Simulation summary

When the gas-phase ligand-exchange reaction Ir(CH2CHCH2)(CO)3 + AlH3 → IrH(CO)3 + AlH2(CH2CHCH2) is calculated with ωB97M-V//ωB97X-D3(BJ), the Eckart κ(T) for the highest transition state at T = 100 °C is 1, the Eckart κ(T) for the highest transition state at T = 200 °C is 1, the Eckart κ(T) for the highest transition state at T = 300 °C is 1 and the Eckart κ(T) for the highest transition state at T = 400 °C is 1.
We ran ωB97M-V//ωB97X-D3(BJ) on the gas-phase reaction Ru(chd)(CO)2 + cyclo[NHSiH2NHSiH2] → RuH(cyclo[NSiH2NHSiH2])(chd)(CO)2 (second reactant: a molecular model of a silazane ring of two Si; surface modeled: silicon nitride; chd: 1,3-cyclohexadiene) and found that its Eckart κ(T) for the highest transition state at T = 100 °C is 2.3, its Eckart κ(T) for the highest transition state at T = 200 °C is 1.6, its Eckart κ(T) for the highest transition state at T = 300 °C is 1.4 and its Eckart κ(T) for the highest transition state at T = 400 °C is 1.3.
We ran ωB97M-V//ωB97X-D3(BJ) on the gas-phase ligand exchange Ir(MeCp)(chd) + AlCl3 → Ir(chd)Cl + Al(MeCp)Cl2 (chd: 1,3-cyclohexadiene) and found that its Eckart κ(T) for the highest transition state at T = 100 °C is 1, its Eckart κ(T) for the highest transition state at T = 200 °C is 1, its Eckart κ(T) for the highest transition state at T = 300 °C is 1 and its Eckart κ(T) for the highest transition state at T = 400 °C is 1.
We ran ωB97M-V//ωB97X-D3(BJ) on the gas-phase reaction HfI4 + SiF(OH)(OSiH3)2 → Hf(OSiF(OSiH3)2)I3 + HI (second reactant: a molecular model of a silanol beside a fluoride; surface modeled: silica) (remark: another of the model's groups binds in the highest saddle, which may lie too low) and found that its Eckart κ(T) for the highest transition state at T = 100 °C is 1, its Eckart κ(T) for the highest transition state at T = 200 °C is 1, its Eckart κ(T) for the highest transition state at T = 300 °C is 1 and its Eckart κ(T) for the highest transition state at T = 400 °C is 1.
We ran ωB97M-V//ωB97X-D3(BJ) on the gas-phase ligand exchange Cu(dmap)2 + Si2H6 → CuH(dmap) + CH3N(CH3)CH2CH(CH3)OSiH2SiH3 (dmap: 1-dimethylamino-2-propoxide) and found that its Eckart κ(T) for the highest transition state at T = 100 °C is 1, its Eckart κ(T) for the highest transition state at T = 200 °C is 1, its Eckart κ(T) for the highest transition state at T = 300 °C is 1 and its Eckart κ(T) for the highest transition state at T = 400 °C is 1.
When the gas-phase protolysis Ni(CH2CHCH2)Cp + CH3OH → Ni(CH3O)Cp + CH3CHCH2 is calculated with ωB97M-V//ωB97X-D3(BJ), the Eckart tunneling enhancement factor at 100 °C for the highest TS of the reaction on the triplet surface is 3.9, the Eckart tunneling enhancement factor at 200 °C for the highest TS of the reaction on the triplet surface is 2.3, the Eckart tunneling enhancement factor at 300 °C for the highest TS of the reaction on the triplet surface is 1.7 and the Eckart tunneling enhancement factor at 400 °C for the highest TS of the reaction on the triplet surface is 1.5.
We ran ωB97M-V//ωB97X-D3(BJ) on the gas-phase ligand exchange Si(CH3)3(N(CH3)2) + BH3 → SiH(CH3)2(N(CH3)2) + BH2CH3 and found that its Eckart κ(T) for the highest transition state at T = 100 °C is 1, its Eckart κ(T) for the highest transition state at T = 200 °C is 1, its Eckart κ(T) for the highest transition state at T = 300 °C is 1 and its Eckart κ(T) for the highest transition state at T = 400 °C is 1.
We ran ωB97M-V//ωB97X-D3(BJ) on the gas-phase oxidative addition CoCp(CO) + CH3CH2I → Co(C2H5)CpI(CO) and found that its Eckart tunneling enhancement factor at 100 °C for the highest TS of the reaction on the triplet surface is 1.1, its Eckart tunneling enhancement factor at 200 °C for the highest TS of the reaction on the triplet surface is 1.1, its Eckart tunneling enhancement factor at 300 °C for the highest TS of the reaction on the triplet surface is 1 and its Eckart tunneling enhancement factor at 400 °C for the highest TS of the reaction on the triplet surface is 1.
When the gas-phase reaction Si(CH3)2(N(CH3)2)2 + SiF(OH)(OSiH3)2 → Si(CH3)2(N(CH3)2)(OSiF(OSiH3)2) + HN(CH3)2 (second reactant: a molecular model of a silanol beside a fluoride; surface modeled: silica) is calculated with ωB97M-V//ωB97X-D3(BJ), the Eckart κ(T) for the highest transition state at T = 100 °C is 1, the Eckart κ(T) for the highest transition state at T = 200 °C is 1, the Eckart κ(T) for the highest transition state at T = 300 °C is 1 and the Eckart κ(T) for the highest transition state at T = 400 °C is 1.
We ran ωB97M-V//ωB97X-D3(BJ) on the gas-phase reaction RhH(CO)4 + HI → RhI(CO)4 + H2 and found that its Eckart κ(T) for the highest transition state at T = 100 °C is 1.1, its Eckart κ(T) for the highest transition state at T = 200 °C is 1.1, its Eckart κ(T) for the highest transition state at T = 300 °C is 1.1 and its Eckart κ(T) for the highest transition state at T = 400 °C is 1.
We ran ωB97M-V//ωB97X-D3(BJ) on the gas-phase protolysis Pt(MeCp)(CH3)3 + HCOOH → Pt(HCOO)(CH3)3 + MeCpH (MeCpH: 1-methylcyclopentadiene) and found that its Eckart κ(T) for the highest transition state at T = 100 °C is 4.4, its Eckart κ(T) for the highest transition state at T = 200 °C is 2.5, its Eckart κ(T) for the highest transition state at T = 300 °C is 1.9 and its Eckart κ(T) for the highest transition state at T = 400 °C is 1.6.
When the gas-phase reaction HfCp2Cl2 + HOSiH2OSiH2OH → Hf(OSiH2OSiH2OH)CpCl2 + CpH (second reactant: a molecular model of a pair of neighbouring silanols; surface modeled: silica) is calculated with ωB97M-V//ωB97X-D3(BJ), the Eckart κ(T) for the highest transition state at T = 100 °C is 3, the Eckart κ(T) for the highest transition state at T = 200 °C is 1.9, the Eckart κ(T) for the highest transition state at T = 300 °C is 1.6 and the Eckart κ(T) for the highest transition state at T = 400 °C is 1.4.